Simulation summary

Within DFT (PBEsol), In in P6₃/mmc, hexagonal is found to have a DOS near EF (about ±0.2 eV) of 0.472 states/eV per atom and an average vF of 13.52 10⁵ m/s.

Ge₂SbV in R3m, rhombohedral was studied in DFT (PBEsol), where its DOS near EF (about ±0.2 eV) equals 0.748 states/eV per atom and its average vF equals 2.485 10⁵ m/s.

Within DFT (LDA), the (100) surface of MnO₄V in Cmmm, orthorhombic (12.6 Å film) is found to have a DOS near EF (about ±0.2 eV) of 0.515 states/eV per atom, a degree of spin polarisation around EF of -36.54 % and a largest on-site spin moment of 2.486 Bohr magnetons.

Within revPBE, the (010) surface of CN₃Nb₂V₂ in Cm, monoclinic (7.6 Å film) is found to have a DOS near EF (about ±0.2 eV) of 0.447 states/eV per atom.